First-principles data

Task: estimate the DFT (r2SCAN) result for W at the (21-31) TB in hcp Ru (replacing ruthenium 2.2 Å from the grain-boundary plane, one solute atom for every 0.93 nm²) (remark: this method missed its lab check).
Answer: segregation energy from substitutional solution in bulk ruthenium (negative when the solute is bound) -0.17 eV